Simulation summary

Calculations on the reaction [CH3O3S]* + MoCl5 → Cl* + [CH3O3S]MoCl4 at a full inhibitor layer of methanesulfonic acid (bound by MeSO3H + NH2* → CH3SO3* + NH3; 3.4 per nm²), less one molecule per cell, on amorphous Si3N4 surface with 4.3 NH2 nm⁻² and 4.3 NH nm⁻² (1.16 nm² periodic slab model) with HSE06-D3(BJ)//r2SCAN+rVV10 (remark: not checked against measurements; its edge-sharing tetrahedra may be unusually reactive; one patch of a glass that a learned potential made; the slab has a lower form) yield a reaction energy from the separated reactants to the separated products of 0.57 eV.
With RPBE//rev-vdW-DF2, we obtain for CH3C(O)CHC(CH2)O* + O* -> CH2C(O)CHC(CH2)O* + OH* on Ni (111) (remark: not checked against measurements) a ΔE of reaction with adsorbates at infinite separation of 0.43 eV.
Calculations on a three-Al-backed N dangling-bond trap near the Al2O3-on-Al0.25Ga0.75N(0001) interface (1.3 Å into the Al0.25Ga0.75N from its (000-1) nitrogen-face interface with Al2O3 (interface 2)) with HISS (remark: one site in one model; shallow levels aren't counted) yield a stable charge state at the VBM of Al0.25Ga0.75N of 1 e and a stable charge state for the Fermi level at the Al0.25Ga0.75N conduction band minimum of -1 e.
Calculations on a Zn atom (bonded to 4 O; 3.41 Å from the defect) at an O vacancy holding one H (charge +1; as H on metal; the missing O was bonded to 1 In and 3 Zn; nearest metals Zn at 2.0 Å, In at 2.1 Å, Zn at 2.4 Å, Zn at 2.5 Å and Zn at 3.4 Å) in amorphous InGaZnO_x (In/Ga/Zn molar ratio 3/1/2) with HSE06 on r2SCAN geometries (remark: such values missed their lab check; a learned potential made the glass) yield an electric quadrupole interaction constant C_Q(⁶⁷Zn) of 26.7 MHz.